First-principles data

| crystal | symmetry | case | method | remark | result |
|---|---|---|---|---|---|
| tetragonal FeLa2O6Ti | P4/mmm | - | PET-OMat-S (machine-learned potential) | without LO-TO splitting | top zone-centre optical mode 665 cm-1 |
| ScTaO4 | P21/c | -3.6% biaxial strain in the (001) plane | optB88-vdW | - | computed lowest direct band-gap energy E_dir 4.015 eV |